| compound | space group | system | method | remark | result |
|---|---|---|---|---|---|
| Sr$_{3}$ZnO$_{4}$ | Cmmm, No. 65 | holes in the valence band | HSE06 with spin–orbit coupling | - | thermoelectric power (TEP) at 600 K with doping of 1e+18 per cubic centimetre 787 μV/K; thermoelectric power (TEP) at 600 K with doping of 1e+19 per cubic centimetre 589 μV/K; thermoelectric power (TEP) at 600 K with doping of 1e+20 per cubic centimetre 393 μV/K; thermoelectric power (TEP) at 600 K with doping of 1e+21 per cubic centimetre 212 μV/K |
| MgZn$_{2}$TeO$_{6}$ | C2/c, No. 15 | electron carriers | r2SCAN with spin–orbit coupling | - | thermoelectric power (TEP) at 600 K with doping of 1e+18 per cubic centimetre -438 μV/K; thermoelectric power (TEP) at 600 K with doping of 1e+19 per cubic centimetre -245 μV/K; thermoelectric power (TEP) at 600 K with doping of 1e+20 per cubic centimetre -89 μV/K |
| AgNbS3 | Cmcm | electrons | r2SCAN with spin–orbit coupling | The undoped crystal's own electrons and holes change the coefficient by 10 μV/K or more up to 10²⁰ per cm³ at 300 K, up to 10²⁰ at 600 K and up to 10²⁰ at 900 K, and the second set's often at heavier doping and lower temperature too. Those values, of which some even have their sign reversed, hang on the overlap, and on giving electrons and holes the same relaxation time. r2SCAN can close a real gap. HSE06 gives these bands a gap of 0.29 eV | thermoelectric power (TEP) at 600 K with doping of 1e+18 per cubic centimetre 21 μV/K; thermoelectric power (TEP) at 600 K with doping of 1e+19 per cubic centimetre 12 μV/K; thermoelectric power (TEP) at 600 K with doping of 1e+20 per cubic centimetre -67 μV/K; thermoelectric power (TEP) at 600 K with doping of 1e+21 per cubic centimetre -59 μV/K |
| Ca$_{5}$Ga$_{6}$O$_{14}$ | Cmc2$_{1}$, No. 36 | holes in the valence band | r2SCAN with spin–orbit coupling | The holes are so heavy that they may hop rather than move in bands, which the calculation assumes | thermoelectric power (TEP) at 600 K with doping of 1e+18 per cubic centimetre 783 μV/K; thermoelectric power (TEP) at 600 K with doping of 1e+19 per cubic centimetre 585 μV/K; thermoelectric power (TEP) at 600 K with doping of 1e+20 per cubic centimetre 386 μV/K; thermoelectric power (TEP) at 600 K with doping of 1e+21 per cubic centimetre 188 μV/K |
| Ca$_{2}$(SO$_{3}$)(SO$_{4}$) | P$\bar{1}$, No. 2 | electron carriers | r2SCAN with spin–orbit coupling | - | thermoelectric power (TEP) at 600 K with doping of 1e+18 per cubic centimetre -720 μV/K; thermoelectric power (TEP) at 600 K with doping of 1e+19 per cubic centimetre -522 μV/K; thermoelectric power (TEP) at 600 K with doping of 1e+20 per cubic centimetre -325 μV/K; thermoelectric power (TEP) at 600 K with doping of 1e+21 per cubic centimetre -137 μV/K |
| CdO | R3m, No. 160 | electron carriers | r2SCAN with spin–orbit coupling | The undoped crystal's own electrons and holes change the coefficient by 10 μV/K or more up to 10¹⁸ per cm³ at 300 K, up to 10¹⁸ at 600 K and up to 10¹⁹ at 900 K, and the second set's often at heavier doping and lower temperature too. Those values hang on the gap, and on giving electrons and holes the same relaxation time. r2SCAN usually makes a gap too narrow. HSE06 gives these bands a gap of 1.05 eV | thermoelectric power (TEP) at 600 K with doping of 1e+18 per cubic centimetre -113 μV/K; thermoelectric power (TEP) at 600 K with doping of 1e+19 per cubic centimetre -104 μV/K |
| La$_{4}$PdO$_{7}$ | C2/m, No. 12 | holes in the valence band | r2SCAN with spin–orbit coupling | The undoped crystal's own electrons and holes change the coefficient by 10 μV/K or more up to 10¹⁸ per cm³ at 600 K and up to 10²⁰ at 900 K, and the second set's often at heavier doping and lower temperature too. Those values, of which some even have their sign reversed, hang on the gap, and on giving electrons and holes the same relaxation time. r2SCAN usually makes a gap too narrow. HSE06 gives these bands a gap of 2.17 eV | thermoelectric power (TEP) at 600 K with doping of 1e+18 per cubic centimetre 250 μV/K; thermoelectric power (TEP) at 600 K with doping of 1e+19 per cubic centimetre 534 μV/K; thermoelectric power (TEP) at 600 K with doping of 1e+20 per cubic centimetre 344 μV/K; thermoelectric power (TEP) at 600 K with doping of 1e+21 per cubic centimetre 144 μV/K |
| Zn2(PO4)(OH) | P-1 | holes | HSE06 with spin–orbit coupling | - | thermoelectric power (TEP) at 600 K with doping of 1e+18 per cubic centimetre 786 μV/K; thermoelectric power (TEP) at 600 K with doping of 1e+19 per cubic centimetre 588 μV/K; thermoelectric power (TEP) at 600 K with doping of 1e+20 per cubic centimetre 390 μV/K; thermoelectric power (TEP) at 600 K with doping of 1e+21 per cubic centimetre 192 μV/K |
| kaolinite (Al$_{2}$Si$_{2}$O$_{5}$(OH)$_{4}$) | - | electron carriers | HSE06 with spin–orbit coupling | - | thermoelectric power (TEP) at 600 K with doping of 1e+18 per cubic centimetre -490 μV/K; thermoelectric power (TEP) at 600 K with doping of 1e+19 per cubic centimetre -294 μV/K; thermoelectric power (TEP) at 600 K with doping of 1e+20 per cubic centimetre -121 μV/K |
| CuPt-type InGaAs$_{2}$ | - | holes in the valence band | HSE06 with spin–orbit coupling | - | thermoelectric power (TEP) at 600 K with doping of 1e+18 per cubic centimetre 440 μV/K; thermoelectric power (TEP) at 600 K with doping of 1e+19 per cubic centimetre 319 μV/K; thermoelectric power (TEP) at 600 K with doping of 1e+20 per cubic centimetre 166 μV/K; thermoelectric power (TEP) at 600 K with doping of 1e+21 per cubic centimetre 68 μV/K |
| galena (PbS) | Fm$\bar{3}$m, No. 225 | electron carriers | r2SCAN with spin–orbit coupling | The undoped crystal's own electrons and holes change the coefficient by 10 μV/K or more up to 10¹⁸ per cm³ at 300 K, up to 10¹⁹ at 600 K and up to 10¹⁹ at 900 K, and the second set's often at heavier doping and lower temperature too. Those values hang on the gap, and on giving electrons and holes the same relaxation time. r2SCAN usually makes a gap too narrow. HSE06 gives these bands a gap of 0.29 eV | thermoelectric power (TEP) at 600 K with doping of 1e+18 per cubic centimetre -53 μV/K; thermoelectric power (TEP) at 600 K with doping of 1e+19 per cubic centimetre -199 μV/K; thermoelectric power (TEP) at 600 K with doping of 1e+20 per cubic centimetre -108 μV/K |
| BaSr$_{2}$AlO$_{4}$F | I4/mcm, No. 140 | electron carriers | HSE06 with spin–orbit coupling | - | thermoelectric power (TEP) at 600 K with doping of 1e+18 per cubic centimetre -601 μV/K; thermoelectric power (TEP) at 600 K with doping of 1e+19 per cubic centimetre -406 μV/K; thermoelectric power (TEP) at 600 K with doping of 1e+20 per cubic centimetre -234 μV/K; thermoelectric power (TEP) at 600 K with doping of 1e+21 per cubic centimetre -92 μV/K |